Simulation summary

intermetallic LaPt4Zn [Cmmm], Hg_Zn, 1/6 substitution by r²SCAN -> electronic DOS in a window of about ±0.4 eV centered on the Fermi energy 0.397 states/eV per atom
intermetallic Ru5PdGa5Pb [C2], closely spaced impurity pair by HSEsol (remark: doubtful: it includes the strain energy of another functional's geometry) -> pair binding energy (negative = bound) -0.003 eV
Cu2GeSe3 [Cmc21], (100) surface, film thickness 17.5 Å by MS-PBEl (remark: doubtful: it includes the strain energy of another functional's geometry) -> surface energy γ 0.10 J m⁻²
Tl2ReCl2Br4 [C2/m] by PET-OMat-S (machine-learned potential) (remark: not the ground state) -> volume 31.9 Å^3/atom
MgFe6Ge4 (magnesium iron germanide), film with its surfaces parallel to the (0001) planes, thickness: approx. 13 Å, indexing: ordered cell, substitution: Pb for outermost Ge by PBEsol -> magnetization M 0.90 Bohr magnetons per atom
YScAgCu [P4mm], neutral Sc vacancy, 32-atom cell, from the pure elements by r2SCAN+SOC (remark: doubtful: it includes the strain energy of another functional's geometry) -> formation enthalpy 1.37 eV
intermetallic Ta5W4Cu [P4/mmm], (110) surface, film thickness 6.8 Å by HSE06 -> electronic DOS in a window of about ±0.2 eV centered on the Fermi energy 0.738 states/eV per atom
MgLaNi2Si2 (magnesium lanthanum nickel silicide) [P-3m1], neutral v_La, calculated in a cell of 24 atoms by HISS -> electronic DOS in a window of about ±0.4 eV centered on the Fermi energy 0.404 states/eV per atom
intermetallic MgSc6Ir5 [C2/m] by BEEF-vdW -> electronic DOS in a window of about ±0.4 eV centered on the Fermi energy 0.389 states/eV per atom
intermetallic BaAg2Al [R-3m], (10-10) surface, film thickness 7.9 Å by r²SCAN -> vacuum work function 3.45 eV
MgZn4Se5 (magnesium zinc selenide) [I-4] by r²SCAN -> volume 23.4 Å^3/atom
In5AlSb6 (indium aluminum antimonide) [P3m1], neutral Li_i, calculated in a cell of 36 atoms by r²SCAN (remark: doubtful) -> total spin moment m_s of the cell 0.100 Bohr magnetons, maximum atom-resolved spin moment 0.010 Bohr magnetons
CuAlSSe [Cc] by PET-OMat-S (machine-learned potential) -> modulus of rigidity (Hill average) 31.61 GPa, modulus of elasticity (Hill average) 82.84 GPa, isotropic Poisson ratio (VRH) 0.310, polycrystalline longitudinal sound velocity 5.284 km s⁻¹, aggregate shear-wave velocity V_S 2.771 km s⁻¹, Debye temperature from elastic constants 338.1 K
Ni2CuAl2 [R3m] by BEEF-vdW -> electronic DOS in a window of about ±0.4 eV centered on the Fermi energy 0.543 states/eV per atom
NbPtCu, (11-20) film, about 9 Å thick, with Mn for the outermost Cu by PBEsol -> vacuum work function 4.66 eV
YOs2Si2 [I4/mmm] by HSE06 -> electronic DOS in a window of about ±0.2 eV centered on the Fermi energy 0.451 states/eV per atom
intermetallic Sc4RuPd3 [P4/mmm] by PBEsol -> bulk modulus 132 GPa
intermetallic La2PdAl6 [P-3m1], (10-10) surface, film thickness 5.2 Å by PBEsol -> vacuum work function 2.80 eV
intermetallic Ta3W2Mo [P3m1] by r²SCAN -> enthalpy of formation -0.07 eV atom⁻¹
Cu2Sb-type MnAlGe [P4/nmm], Pd_Mn, 1/8 substitution by r2SCAN+rVV10 -> electronic DOS in a window of about ±0.4 eV centered on the Fermi energy 0.373 states/eV per atom, spin polarisation in the vicinity of the Fermi level 12.90 %, total spin moment m_s of the cell 17.93 Bohr magnetons, maximum atom-resolved spin moment 2.950 Bohr magnetons
intermetallic Ca2LaCu [P4mm], (110) surface, film thickness 10.2 Å by PBEsol -> vacuum work function 2.87 eV
La2PTe [R3m], neutral v_P, 28-atom supercell, elemental reference states by PBEsol -> formation enthalpy 4.01 eV
ScBi2AlO6 (scandium bismuth aluminum oxide) [P21/c], (010) surface, film thickness 8.4 Å by MACE-MPA-0 (machine-learned potential) -> surface energy γ 0.73 J m⁻²
intermetallic Ta6W5Mo [Immm], (010) surface, film thickness 20.4 Å by r²SCAN -> vacuum work function 4.86 eV
ScGa3Al3N7 [Cm], neutral N vacancy (site 5 of 7), 42-atom cell by PBEsol -> total spin moment m_s of the cell 1 Bohr magnetons, maximum atom-resolved spin moment 0.101 Bohr magnetons
intermetallic Sr4Mg5La [P4/mmm], (110) surface, film thickness 11.5 Å by r²SCAN -> surface energy γ 0.56 J m⁻²
TaNbNi [Fddd], (010) surface, 8.4 Å film by r²SCAN -> surface energy γ 2.72 J m⁻²
CoNi3Cu3 [Imm2] by PBEsol -> enthalpy of formation 0.05 eV atom⁻¹
intermetallic HfAgZn [I4mm], (100) surface, film thickness 7.6 Å by HSE06 -> vacuum work function 3.88 eV
IrO3 (iridium oxide) [R-3c], (11-20) surface, film thickness 4.8 Å by vdW-DF2 (remark: doubtful: it includes the strain energy of another functional's geometry) -> surface energy γ 1.13 J m⁻²
Ga3Al4BN8 [Cm], Pb_Ga (site 2 of 2), 1/12 substitution by r²SCAN -> substitutional energy 5.42 eV
Pb2CdSeTe2 [C2/m], (110) surface, 8.3 Å film by TM -> VBM depth below vacuum 4.79 eV